At the PBEsol, harmonic level, Rb3Cu3Sb2 (R-3m) (element: Cu) shows a PBEsol frequency of the lowest zone-center optical mode (imaginary shown as negative) of -48 cm^-1, a GGA-PBEsol frequency of the top Gamma-point phonon excluding the LO shift of 251 cm^-1, a PBEsol-calculated frequency of the lowest-lying cell-doubling phonon (negative for an unstable mode) of -49 cm^-1, a most negative imaginary-mode wavenumber calculated with the PBEsol functional (0 if none) of -49 cm^-1 and a maximum phonon frequency (PBEsol) of 254 cm^-1.

According to r2SCAN, Ba2Pd4Sb2Te (P-3m1) has a magnetic moment per atom of 0.0 Bohr magnetons per atom.